Simulation summary

We ran r2SCAN on HfLaNbO6 (P-31c, trigonal) and found that its Nb 4d PDOS per atom integrated over occupied states is 2.5, its centroid of the occupied Nb 4d PDOS (E_VBM = 0) is -3.37 eV, its O 2p PDOS per atom integrated over occupied states is 4.9 and its centroid of the occupied O 2p PDOS (E_VBM = 0) is -1.78 eV.

When MnV2O4 (P21/c) is calculated with r²SCAN+U, the closest V–O contact distance is 1.93 Å and the closest Mn–O contact distance is 2.21 Å.

We ran r2SCAN on GaNTiV (P-3m1, trigonal) and found that its imaginary part of the dielectric constant due to interband transitions at 0.5 eV is 70, its imaginary part of the dielectric constant due to interband transitions at 0.75 eV is 47, its imaginary part of the dielectric constant due to interband transitions at 1 eV is 25, its imaginary part of the dielectric constant due to interband transitions at 1.25 eV is 25, its imaginary part of the dielectric constant due to interband transitions at 1.5 eV is 21 and its imaginary part of the dielectric constant due to interband transitions at 2 eV is 25.

We ran r²SCAN+rVV10 on CuF2Se6 (P-1, triclinic) and found that its stiffness matrix element C45 is 7.1 GPa, its stiffness matrix element C46 is -0.2 GPa and its stiffness matrix element C56 is 0.0 GPa.

We ran r²SCAN+rVV10 on As2Cs4Hg (R-3m, rhombohedral) and found that its bulk modulus B is 14 GPa.

We ran r2SCAN on ClLiNa2O (P4/mmm, tetragonal) and found that its hull distance is 53 meV atom⁻¹, its cohesion energy is 3.36 eV atom⁻¹ and its D_calc is 2.23 g cm⁻³.

When C12H10MgO5S (C2/c) is calculated with r²SCAN+rVV10 shifted to the HSE06 gap, the zero-frequency electronic refractive index is 1.74, the ion-clamped dielectric constant is 3.02, the n(589 nm) is 1.79, the birefringence in the long-wavelength limit is 0.157, the birefringence at 589 nm is 0.188 and the reciprocal dispersive power is 18.

When FeNO (I4/mmm, tetragonal) is calculated with r2SCAN, the Pugh ratio (K/G) is 2.66, the longitudinal speed of sound is 7.23 km/s, the v_t is 3.62 km/s, the mean sound velocity v_m is 4.06 km/s, the Debye temperature is 551 K and the glass limit of κ_lat is 1.7 W/m-K.

When Sr3B2S6 (C2/c) is calculated with r²SCAN shifted to the HSE06 gap, the direct-transition absorption onset at α = 1 × 10⁴ cm⁻¹ is 4.13 eV, the computed absorption threshold measured from the band-gap energy is 0.83 eV, the direct-transition absorption onset at α = 10 × 10⁴ cm⁻¹ is 4.62 eV, the α_direct at λ = 589 nm is 0.00 per μm and the maximum theoretical PV efficiency for a 0.5-micrometer-thick absorber (direct absorption only) is 0.3 %.

We ran r2SCAN on CrFe2Mn5 (I4/mmm, tetragonal) and found that its imaginary part of the dielectric constant due to interband transitions at 3 eV is 18 and its imaginary part of the dielectric constant due to interband transitions at 5 eV is 7.6.

When NbW3 (Fm-3m, cubic) is calculated with r2SCAN, the closest Nb–W contact distance is 2.77 Å and the first-neighbor distance r(W–W) is 2.77 Å.

We ran r2SCAN on Ca3Pd8Y (R3m, rhombohedral) and found that its L* is 79, its redness (a*) is 1, its b* (CIELAB color) is 4 and its C* (CIELAB color) is 4.

When InNi2Sc (Fm-3m, cubic) is calculated with r2SCAN, the reflectivity at 450 nm is 38 %, the reflectivity at 550 nm is 52 %, the reflectivity at 633 nm is 53 % and the reflectivity at 650 nm is 54 %.

We ran r²SCAN shifted to the HSE06 gap + spin-orbit coupling on CaI8K6 (Fm-3m, cubic) and found that its direct-transition absorption onset at α = 10 × 10⁴ cm⁻¹ is 5.42 eV, its α_direct at λ = 589 nm is 0.00 per μm and its maximum theoretical PV efficiency for a 0.5-micrometer-thick absorber (direct absorption only) is 0.0 %.

We ran r2SCAN on InLa2Mg (P4/mmm, tetragonal) and found that its real dielectric function ε_1(633 nm) is -3.0 and its Im(ε) at 633 nm is 22.

When Ti3NbV2(PO4)6 (R3) is calculated with r²SCAN+U, the magnetic moment per atom is 0.00 μB/atom.

When TaCoIrPt (Pmmm) is calculated with r2SCAN, the Pt 5d PDOS per atom integrated over occupied states is 8.8 and the E_F-referenced center of mass of the occupied Pt 5d partial DOS is -4.66 eV.

We ran r²SCAN+rVV10 on Br6GeKSc (P-31c, trigonal) and found that its hull distance is 20 meV atom⁻¹, its cohesion energy is 3.50 eV atom⁻¹ and its D_calc is 3.58 g cm⁻³.

When LaNi2Sr (Amm2, orthorhombic) is calculated with r2SCAN, the average partial charge on strontium by Bader partitioning is 1.21 e, the average partial charge on lanthanum by Bader partitioning is 1.10 e and the average partial charge on nickel by Bader partitioning is -1.15 e.

When Al2CuPd4Y (R-3m, rhombohedral) is calculated with r2SCAN, the volume is 16.3 A^3/atom.

When AgCaF6 (P-1, triclinic) is calculated with r2SCAN, the splitting between the top valence band and the next same-spin band is 0.92 eV.

When SbAs2 (C2/m) is calculated with r²SCAN+rVV10, the volume is 27.3 A^3/atom.

We ran r2SCAN on InNbTi (C2/m, monoclinic) and found that its reflectance dip wavelength is 400 nm and its R at the reflectance dip is 50 %.

When K3NaO8Os2 (P-3m1, trigonal) is calculated with r2SCAN, the magnetic moment per atom is 0.00 μB/atom.